{"compound": "AlCuNiIr", "space_group": "Pmmm, No. 47", "method": "hybrid DFT (HSE06)", "average DOS within approximately ±0.2 eV of the Fermi level [states/eV per atom]": 0.411, "⟨vF⟩ [10⁵ m/s]": 6.097}
{"compound": "Ba2Cu2Cd2Te5", "space_group": "P1", "system": "P1 order with 59% unlike pairs", "method": "SevenNet-l3i5 (machine-learned potential)", "V/N [Å^3/atom]": 32.6}
{"compound": "alpha-Y2Si2O7", "system": "+0.5% uniaxial strain along [001]", "method": "DFT (r2SCAN)", "static dielectric constant κ": 13.1}
{"compound": "AgAuTl2Te8", "space_group": "P-1", "method": "DFT-PBEsol", "calculated VBM–CBM gap [eV]": 0.00}
{"compound": "ZrHf4S6Se4", "space_group": "P3m1, No. 156", "system": "at 1 GPa", "method": "TPSSh", "calculated direct gap Eg,dir [eV]": 1.880}
{"compound": "CrV2Si6", "space_group": "C222, No. 21", "system": "+3% biaxial strain in the (100) plane, other dimensions held", "method": "DFT (r2SCAN)", "mean distance to the closest neighbouring atom [Å]": 2.514, "shortest center-to-vertex distance in the Si coordination polyhedron [Å]": 2.504, "largest Si–ligand distance in the first coordination shell [Å]": 2.712}
{"compound": "chalcopyrite GaCuSe2", "space_group": "I-42d, No. 122", "method": "PBE0", "energy at which optical absorption first reaches 10 per micrometre [eV]": 3.057, "589 nm reflectivity [%]": 26.38, "index of refraction at 589 nm": 3.108, "extinction coefficient k at 589 nm": 0.106, "index of refraction at 193 nm": 2.870, "extinction coefficient k at 193 nm": 1.596, "observed": "refractive index 2.97 (single crystal, at 810 nm)"}
{"compound": "C4H6", "space_group": "C2/m, No. 12", "method": "r2SCAN+rVV10", "conduction-band effective mass [m0]": 0.66}